Simulation summary

compound & space group & system & functional & remark & result \\
\hline
3C-CSi & - & Cd$_{C}$, charge +1, 3 unpaired electrons, no free-carrier scattering & HSE06 (partly with r²SCAN force constants) + T-matrix and Boltzmann transport & the same calculation in r2SCAN missed its lab check on dopants that give free carriers; the defect's scattering is probably a little low; leaves out scattering by the defect's spin or reorientation; may not be converged in the phonon mesh; from a small supercell, whose images affect the defect strongly & critical defect concentration for a 10% drop in κ$_L$ at 300 K 3.4e+18 cm^-3; critical defect concentration for a 50% drop in κ$_L$ at 300 K 4.4e+19 cm^-3 \\
am-InGaZnO$_4$ & - & O atom (bonded to 1 In and 2 Ga; 3.51 Å from the defect) at an O vacancy holding one H (charge +1; as H on metal; the missing O was bonded to 1 In, 1 Ga and 2 Zn; nearest metals Ga at 1.9 Å, In at 2.3 Å, Zn at 2.6 Å, Zn at 3.1 Å and In at 3.6 Å) & r2SCAN & such values missed their lab check; a learned potential made the glass; includes a lasting rearrangement of the glass & C_Q(¹⁷O) 3.44 MHz; electric-field-gradient (EFG) asymmetry η 0.81 \\
V_O-2H complex in a-InGaZnO with In:Ga:Zn = 1:3:6 & - & Fermi level at the conduction band minimum, against ½O2 and ½H2 & DD-PBE0 & a learned potential made the glass; not checked against measurements & formation energy standard deviation among defect sites, charge +2 0.19 eV; formation energy standard deviation among defect sites, charge 0 0.40 eV \\
SiH$_3$Cl on the bare (010) surface of orthorhombic NiSi (Pnma, b the shortest lattice parameter) & - & coverage 0.89 per nm², intact & RPBE & not checked against measurements; partly dissociated, with a bond stretched by over 18%; the thin slab distorts; the surface is metastable, as it has a lower form; at best metastable, as a reacted form is lower in r2SCAN+rVV10 & binding energy to the surface (negative if bound) -0.13 eV \\
Ru$_2$Si & Pnma, #62 & 0.2 at.% excess Ru & r²SCAN + transition-state theory with r²SCAN vibrations & this method missed its lab check on diffusion in compounds; a lower path may exist & activation energy for net-transport (not tracer) diffusion of Ru along the a axis at 300 °C 3.59 eV; log10 of the mass-transport (non-tracer) diffusion coefficient of Ru along the a axis in cm²/s at 100 °C -48.4; log10 of the mass-transport (non-tracer) diffusion coefficient of Ru along the a axis in cm²/s at 300 °C -31.5; log10 of the mass-transport (non-tracer) diffusion coefficient of Ru along the a axis in cm²/s at 400 °C -26.8; pre-exponential term D$_0$ of Ru diffusion along [100] (net transport, not tracer) 1 cm²/s; ΔV* for Ru diffusion ∥ a (net transport, not tracer) 1.01 atomic volumes \\
sinoite (N$_2$OSi$_2$) & - & V$_{O}$–H$_{i}$ pair, charge -2, spin 1/2, about C1 symmetry & DD-PBE0 on HSE06 geometries & - & total hydrogen spin population 0.04 electrons; total nitrogen spin population 0.25 electrons; total oxygen spin population 0.07 electrons; total silicon spin population 0.64 electrons \\
abstraction reaction Nb(CH$_3$O)$_5$ + H → Nb(CH$_3$O)$_4$(HCHO) + H$_2$ in the gas phase & - & - & PBE0-D3(BJ)//ωB97X-D3(BJ) & the same calculation in ωB97M-V missed its lab check on activation energies & ΔH‡ (298 K, doublet path, vs. separated reactants) 5.7 kJ/mol \\
reaction MoCp2* + O* → Mo(Cp)* + cyclo[CH(O)CHCHCHCH]* on Mo(321) & - & - & RPBE//rev-vdW-DF2 & the barrier may be far too high, as the path may not begin at the reactant's lowest pose; only an estimate, as no saddle converged & barrier height from the separately adsorbed reactants 2.83 eV \\
gas-phase dissociation RhCp(CO)(py) → RhCp(CO) + pyridine & - & py: pyridine & PBE0-D3(BJ)//ωB97X-D3(BJ) & not checked against measurements; a ground state's spin is unsure & bond dissociation energy at 0 K 1.51 eV \\
amorphous ternary oxide containing indium and gallium in a mole ratio of 3 to 1 & - & In atom (bonded to 5 O; 3.21 Å from the defect) at an O vacancy (charge +2; the missing O was bonded to 4 In; nearest metals In at 2.4 Å, In at 2.5 Å, In at 2.6 Å, In at 3.1 Å and In at 3.2 Å) & r2SCAN & not checked against measurements; a learned potential made the glass; includes a lasting rearrangement of the glass; without the cell's charged background, about 0.2 eV higher per unit of positive charge; with the core hole its sign may differ & In 1s binding energy shift without final-state effects, relative to the In average in the defect-free film 0.05 eV; In 1s binding energy shift without final-state effects, relative to the same atom in the absence of the defect 0.02 eV \\
gaseous RuI2(CO)2 & - & name: dicarbonyldiiodoruthenium & ωB97M-V//ωB97X-D3(BJ) & - & I 5p character of the vertically ionized orbital 76 %; Ru 4d character of the vertically ionized orbital 22 %; root-mean-square radius of the orbital emptied on vertical ionisation 2.6 Å \\
organosilicate glass (SiCOH) with 25% of its bridges as Si-CH$_2$-Si (Si$_{32}$C$_{16}$O$_{48}$H$_{32}$ model) & - & one N2 molecule, at one cell's lowest site, centred 3.03 Å from the nearest atom of the undisturbed glass, closest contact N to H 2.81 Å & rev-vdW-DF2 on r²SCAN+rVV10 geometries & not checked against measurements; the glass is a bond-switching model & solution energy (relative to the free gas, negative if bound) -0.25 eV \\
a single Co adatom at an A step (with a square microfacet) of Cu(111) & - & - & transition-state theory on r²SCAN+rVV10 & this method missed its lab check on barriers; only a scale, as the barrier is under 3 kT & terrace site-to-site jump frequency per path at 25 °C 3.3e+11 s⁻¹; terrace site-to-site jump frequency per path at 100 °C 4.5e+11 s⁻¹; terrace site-to-site jump frequency per path at 250 °C 6.5e+11 s⁻¹; terrace site-to-site jump frequency per path at 400 °C 8e+11 s⁻¹ \\
reaction RuCp2* → Ru(Cp)* + (Cp)* on Ru(10-11) & - & - & RPBE//rev-vdW-DF2 & the saddle is mainly another motion than the bond's breaking & saddle-point energy with respect to the gaseous reactant 1.51 eV \\
reaction Si2H6* → 2 SiH3* on Si-terminated CoSi2(111) precovered with 1.8 PF3 per nm² & - & 1.12 nm² cell & r²SCAN+rVV10//rev-vdW-DF2 & the same calculation in rev-vdW-DF2 missed its lab check on clean surfaces' barriers & forward activation barrier from the adsorbed reactant 0.78 eV; activation energy of the reverse reaction from the separately adsorbed products 2.51 eV; saddle-point energy with respect to the gaseous reactant 0.37 eV; transition-state destabilization relative to the clean surface, both energies referenced to the gas (positive = less stable) -0.01 eV \\
corundum (Al$_2$O$_3$) & - & Br$_{O}$, charge +1, no free-carrier scattering, 1e20 defects/cm³ & PBEsol (partly with r²SCAN force constants) + T-matrix and Boltzmann transport & the same calculation in r2SCAN missed its lab check on dopants that give free carriers & mean phonon-defect scattering rate at 2 THz (mass perturbation only) 0.55 ns⁻¹; mean phonon-defect scattering rate at 3 THz (mass perturbation only) 4.0 ns⁻¹; mean phonon-defect scattering rate at 4 THz (mass perturbation only) 27 ns⁻¹; mean phonon-defect scattering rate at 6 THz (mass perturbation only) 130 ns⁻¹; mean phonon-defect scattering rate at 8 THz (mass perturbation only) 63 ns⁻¹; mean phonon-defect scattering rate at 12 THz (mass perturbation only) 30 ns⁻¹ \\